Computed values

bilayer of α-In2Se3-type In2S3 (fourfold side up) on α-In2Se3-type In2S3 (fourfold side down) midway between AbBcA BaCcB and AbBcA CbAaC stacking, at +2% biaxial strain, sites lettered from the bottom, anions in capitals by optB86b-vdW (remark: not checked against measurements) => energy difference relative to the AbBcA BaCcB stacking configuration 26.21 meV per unit cell, perpendicular distance between facing atomic planes of neighbouring layers 2.998 Å